Computed values

| Crystal | Symmetry | Theory | Remark | Energy of mixing ΔE_mix (reference states: Ba₂CaSnSe₄ and Ba₂CaSnS₄, both in space group P2/m) [meV per atom] |
|---|---|---|---|---|
| SnCaBa₂Se₂S₂ | P2/m | PBEsol | doubtful: the cell and its end members may not have kept one structure | 15.80 |